Calculations on an O atom (bonded to 2 In and 2 Zn; 2.86 Å from the defect) at an O vacancy holding two H (charge +2; as one H on metal and a hydroxyl; the missing O was bonded to 3 In and 1 Zn; nearest metals Zn at 1.8 Å, In at 2.2 Å, In at 2.3 Å, In at 2.8 Å and In at 3.0 Å) in In-Zn-O in the amorphous phase (In:Zn at. ratio 1:1) with DFT (r2SCAN) (remark: such values missed their lab check; a learned potential made the glass) yield a ¹⁷O quadrupolar coupling constant C_Q of 1.68 MHz and an EFG asymmetry parameter η of 0.85. With r2SCAN+rVV10, we obtain for the band of the bend of OH bonded to B (mixed with the B-O stretch of OH bonded to B; the 2nd highest in wavenumber of 3 such; one mode per cell) at the reacting site before the step B-O-H* + Hf(NMe2)4 → B-O-Hf(NMe2)3* + HNMe2 (earlier: BCl3 binds at O-H and loses Cl as HCl, then H2O replaces the grafted group's Cl with OH, releasing HCl (twice)) on Q³ α-cristobalite SiO2(101) surface (4.9 SiOH nm⁻²) (slab model with a cell area of 1.6 nm²) a fraction of the band's vibrational character from the assigned motion of 64 %.